Calculated properties

YScNiZn (F$\bar{4}$3m, no. 216) / DFT (r2SCAN) (remark: metallic, and in good metals electrons carry most of the heat) / ratio of bulk modulus to shear modulus 3.26 / compressional wave velocity 4.59 km s⁻¹ / transverse speed of sound 2.14 km s⁻¹ / mean sound velocity v$_{m}$ 2.41 km s⁻¹ / Debye temp. 270 K / κ$_{min}$ 0.70 W/mK
GdSiO (R$\bar{3}$m, no. 166) / DFT (r2SCAN) / ratio of bulk modulus to shear modulus 1.62 / compressional wave velocity 5.63 km s⁻¹ / transverse speed of sound 3.27 km s⁻¹ / mean sound velocity v$_{m}$ 3.63 km s⁻¹ / Debye temp. 414 K / κ$_{min}$ 0.99 W/mK
SnVO4 (Cmmm) / r2SCAN+U / ratio of bulk modulus to shear modulus 2.00 / compressional wave velocity 8.13 km s⁻¹ / transverse speed of sound 4.45 km s⁻¹ / mean sound velocity v$_{m}$ 4.96 km s⁻¹ / Debye temp. 666 K / κ$_{min}$ 1.9 W/mK
CrRu$_{4}$Al$_{3}$ (P4/mmm, no. 123) / DFT (r2SCAN) (remark: metallic, and in good metals electrons carry most of the heat) / ratio of bulk modulus to shear modulus 1.79 / compressional wave velocity 6.81 km s⁻¹ / transverse speed of sound 3.86 km s⁻¹ / mean sound velocity v$_{m}$ 4.29 km s⁻¹ / Debye temp. 540 K / κ$_{min}$ 1.4 W/mK
monoclinic CH3CoNa3O7P2 (P2_1/m) / r2SCAN+rVV10 / ratio of bulk modulus to shear modulus 2.00 / compressional wave velocity 5.39 km s⁻¹ / transverse speed of sound 2.95 km s⁻¹ / mean sound velocity v$_{m}$ 3.29 km s⁻¹ / Debye temp. 437 K / κ$_{min}$ 1.2 W/mK
NaNpO$_{2}$(OH)$_{2}$ (P2$_{1}$2$_{1}$2$_{1}$, no. 19) / DFT (r2SCAN) / ratio of bulk modulus to shear modulus 1.98 / compressional wave velocity 3.92 km s⁻¹ / transverse speed of sound 2.15 km s⁻¹ / mean sound velocity v$_{m}$ 2.40 km s⁻¹ / Debye temp. 319 K / κ$_{min}$ 0.91 W/mK
Sr$_{2}$Zn$_{2}$O$_{2}$SeS (P3m1, no. 156) / DFT (r2SCAN) / ratio of bulk modulus to shear modulus 2.07 / compressional wave velocity 4.82 km s⁻¹ / transverse speed of sound 2.61 km s⁻¹ / mean sound velocity v$_{m}$ 2.92 km s⁻¹ / Debye temp. 320 K / κ$_{min}$ 0.76 W/mK
Ba$_{2}$GaSb$_{2}$ (Ibam, no. 72) / r2SCAN+rVV10 (remark: metallic, and in good metals electrons carry most of the heat) / ratio of bulk modulus to shear modulus 2.16 / compressional wave velocity 3.23 km s⁻¹ / transverse speed of sound 1.73 km s⁻¹ / mean sound velocity v$_{m}$ 1.93 km s⁻¹ / Debye temp. 174 K / κ$_{min}$ 0.34 W/mK
Y$_{2}$Rh$_{3}$Ge$_{5}$ (Ibam, no. 72) / DFT (r2SCAN) (remark: metallic, and in good metals electrons carry most of the heat) / ratio of bulk modulus to shear modulus 3.07 / compressional wave velocity 4.95 km s⁻¹ / transverse speed of sound 2.36 km s⁻¹ / mean sound velocity v$_{m}$ 2.65 km s⁻¹ / Debye temp. 303 K / κ$_{min}$ 0.79 W/mK
YMg$_{2}$Pd$_{4}$Zn (R$\bar{3}$m, no. 166) / DFT (r2SCAN) (remark: metallic, and in good metals electrons carry most of the heat) / ratio of bulk modulus to shear modulus 5.82 / compressional wave velocity 4.01 km s⁻¹ / transverse speed of sound 1.50 km s⁻¹ / mean sound velocity v$_{m}$ 1.70 km s⁻¹ / Debye temp. 197 K / κ$_{min}$ 0.59 W/mK
Y$_{3}$PtSi$_{3}$ (C2/m, no. 12) / DFT (r2SCAN) (remark: metallic, and in good metals electrons carry most of the heat) / ratio of bulk modulus to shear modulus 1.56 / compressional wave velocity 5.55 km s⁻¹ / transverse speed of sound 3.27 km s⁻¹ / mean sound velocity v$_{m}$ 3.62 km s⁻¹ / Debye temp. 394 K / κ$_{min}$ 0.90 W/mK
Sr$_{2}$LuIrO$_{6}$ (P2$_{1}$/c, no. 14) / DFT (r2SCAN) / ratio of bulk modulus to shear modulus 2.40 / compressional wave velocity 5.58 km s⁻¹ / transverse speed of sound 2.89 km s⁻¹ / mean sound velocity v$_{m}$ 3.23 km s⁻¹ / Debye temp. 405 K / κ$_{min}$ 1.1 W/mK
ThPt$_{2}$ (I4/mmm, no. 139) / DFT (r2SCAN) (remark: metallic, and in good metals electrons carry most of the heat) / ratio of bulk modulus to shear modulus 2.40 / compressional wave velocity 3.89 km s⁻¹ / transverse speed of sound 2.02 km s⁻¹ / mean sound velocity v$_{m}$ 2.26 km s⁻¹ / Debye temp. 243 K / κ$_{min}$ 0.58 W/mK
Sr$_{2}$MgPt$_{2}$Sn$_{3}$ (Cm, no. 8) / DFT (r2SCAN) (remark: metallic, and in good metals electrons carry most of the heat) / ratio of bulk modulus to shear modulus 1.75 / compressional wave velocity 3.59 km s⁻¹ / transverse speed of sound 2.05 km s⁻¹ / mean sound velocity v$_{m}$ 2.27 km s⁻¹ / Debye temp. 233 K / κ$_{min}$ 0.51 W/mK
Ta$_{4}$W$_{3}$Pd (Pmmm, no. 47) / DFT (r2SCAN) (remark: metallic, and in good metals electrons carry most of the heat) / ratio of bulk modulus to shear modulus 2.75 / compressional wave velocity 4.63 km s⁻¹ / transverse speed of sound 2.29 km s⁻¹ / mean sound velocity v$_{m}$ 2.57 km s⁻¹ / Debye temp. 299 K / κ$_{min}$ 0.78 W/mK
SrBi$_{3}$Fe$_{3}$TiO$_{12}$ (R3, no. 146) / r2SCAN+U / ratio of bulk modulus to shear modulus 2.22 / compressional wave velocity 5.00 km s⁻¹ / transverse speed of sound 2.65 km s⁻¹ / mean sound velocity v$_{m}$ 2.96 km s⁻¹ / Debye temp. 381 K / κ$_{min}$ 1.1 W/mK
Sc$_{3}$Pt$_{5}$ (Cmmm, no. 65) / DFT (r2SCAN) (remark: metallic, and in good metals electrons carry most of the heat) / ratio of bulk modulus to shear modulus 3.94 / compressional wave velocity 4.08 km s⁻¹ / transverse speed of sound 1.78 km s⁻¹ / mean sound velocity v$_{m}$ 2.01 km s⁻¹ / Debye temp. 234 K / κ$_{min}$ 0.65 W/mK
C8H24Ge4MnN2S10 (I-4) / r2SCAN+rVV10 / ratio of bulk modulus to shear modulus 1.97 / compressional wave velocity 3.75 km s⁻¹ / transverse speed of sound 2.06 km s⁻¹ / mean sound velocity v$_{m}$ 2.30 km s⁻¹ / Debye temp. 293 K / κ$_{min}$ 0.80 W/mK
CaIr$_{2}$Ga$_{3}$ (Cmcm, no. 63) / DFT (r2SCAN) (remark: metallic, and in good metals electrons carry most of the heat) / ratio of bulk modulus to shear modulus 2.25 / compressional wave velocity 4.15 km s⁻¹ / transverse speed of sound 2.19 km s⁻¹ / mean sound velocity v$_{m}$ 2.45 km s⁻¹ / Debye temp. 279 K / κ$_{min}$ 0.70 W/mK
Bi$_{2}$ScRhO$_{6}$ (P2$_{1}$/c, no. 14) / DFT (r2SCAN) / ratio of bulk modulus to shear modulus 2.51 / compressional wave velocity 5.58 km s⁻¹ / transverse speed of sound 2.85 km s⁻¹ / mean sound velocity v$_{m}$ 3.19 km s⁻¹ / Debye temp. 409 K / κ$_{min}$ 1.2 W/mK
Ba$_{2}$ReO$_{5}$ (Pnma, no. 62) / DFT (r2SCAN) / ratio of bulk modulus to shear modulus 1.99 / compressional wave velocity 4.42 km s⁻¹ / transverse speed of sound 2.43 km s⁻¹ / mean sound velocity v$_{m}$ 2.70 km s⁻¹ / Debye temp. 325 K / κ$_{min}$ 0.84 W/mK
ZnAl$_{2}$SeS$_{3}$ (P1, no. 1) / DFT (r2SCAN) / ratio of bulk modulus to shear modulus 1.65 / compressional wave velocity 5.30 km s⁻¹ / transverse speed of sound 3.07 km s⁻¹ / mean sound velocity v$_{m}$ 3.41 km s⁻¹ / Debye temp. 364 K / κ$_{min}$ 0.82 W/mK
SrCaCuSi$_{3}$ (Fmmm, no. 69) / DFT (r2SCAN) (remark: metallic, and in good metals electrons carry most of the heat) / ratio of bulk modulus to shear modulus 1.27 / compressional wave velocity 6.35 km s⁻¹ / transverse speed of sound 3.94 km s⁻¹ / mean sound velocity v$_{m}$ 4.34 km s⁻¹ / Debye temp. 466 K / κ$_{min}$ 1.0 W/mK
TmCr$_{4}$Al$_{8}$ (I4/mmm, no. 139) / DFT (r2SCAN) (remark: metallic, and in good metals electrons carry most of the heat) / ratio of bulk modulus to shear modulus 1.14 / compressional wave velocity 6.73 km s⁻¹ / transverse speed of sound 4.28 km s⁻¹ / mean sound velocity v$_{m}$ 4.71 km s⁻¹ / Debye temp. 556 K / κ$_{min}$ 1.3 W/mK
Dy$_{12}$Re$_{5}$C$_{15}$ (P$\bar{6}$2m, no. 189) / DFT (r2SCAN) (remark: metallic, and in good metals electrons carry most of the heat) / ratio of bulk modulus to shear modulus 1.83 / compressional wave velocity 4.88 km s⁻¹ / transverse speed of sound 2.74 km s⁻¹ / mean sound velocity v$_{m}$ 3.05 km s⁻¹ / Debye temp. 363 K / κ$_{min}$ 0.92 W/mK
Mg$_{4}$Pd$_{3}$In (P4/mmm, no. 123) / DFT (r2SCAN) (remark: metallic, and in good metals electrons carry most of the heat) / ratio of bulk modulus to shear modulus 2.75 / compressional wave velocity 4.42 km s⁻¹ / transverse speed of sound 2.19 km s⁻¹ / mean sound velocity v$_{m}$ 2.46 km s⁻¹ / Debye temp. 284 K / κ$_{min}$ 0.74 W/mK
C$_{20}$H$_{6}$F$_{8}$N$_{6}$O$_{6}$ (P$\bar{1}$, no. 2) / r2SCAN+rVV10 / ratio of bulk modulus to shear modulus 2.18 / compressional wave velocity 3.33 km s⁻¹ / transverse speed of sound 1.78 km s⁻¹ / mean sound velocity v$_{m}$ 1.99 km s⁻¹ / Debye temp. 269 K / κ$_{min}$ 0.80 W/mK
Sr$_{3}$AgSn$_{3}$ (C2/m, no. 12) / DFT (r2SCAN) (remark: metallic, and in good metals electrons carry most of the heat) / ratio of bulk modulus to shear modulus 1.46 / compressional wave velocity 3.71 km s⁻¹ / transverse speed of sound 2.22 km s⁻¹ / mean sound velocity v$_{m}$ 2.46 km s⁻¹ / Debye temp. 231 K / κ$_{min}$ 0.45 W/mK
Cu2Au2Zn7 (C2/m) / DFT (r2SCAN) (remark: metallic, and in good metals electrons carry most of the heat) / ratio of bulk modulus to shear modulus 2.48 / compressional wave velocity 4.20 km s⁻¹ / transverse speed of sound 2.15 km s⁻¹ / mean sound velocity v$_{m}$ 2.41 km s⁻¹ / Debye temp. 294 K / κ$_{min}$ 0.80 W/mK
Ca$_{3}$Y$_{3}$AgS$_{8}$ (R$\bar{3}$m, no. 166) / DFT (r2SCAN) / ratio of bulk modulus to shear modulus 1.66 / compressional wave velocity 5.78 km s⁻¹ / transverse speed of sound 3.34 km s⁻¹ / mean sound velocity v$_{m}$ 3.71 km s⁻¹ / Debye temp. 386 K / κ$_{min}$ 0.85 W/mK
ZrMnAl5 (P4/mmm) / DFT (r2SCAN) (remark: metallic, and in good metals electrons carry most of the heat) / ratio of bulk modulus to shear modulus 1.47 / compressional wave velocity 6.94 km s⁻¹ / transverse speed of sound 4.15 km s⁻¹ / mean sound velocity v$_{m}$ 4.59 km s⁻¹ / Debye temp. 534 K / κ$_{min}$ 1.3 W/mK
Yb$_{2}$CuGe$_{6}$ (C2/m, no. 12) / DFT (r2SCAN) (remark: metallic, and in good metals electrons carry most of the heat) / ratio of bulk modulus to shear modulus 1.40 / compressional wave velocity 4.29 km s⁻¹ / transverse speed of sound 2.60 km s⁻¹ / mean sound velocity v$_{m}$ 2.87 km s⁻¹ / Debye temp. 318 K / κ$_{min}$ 0.73 W/mK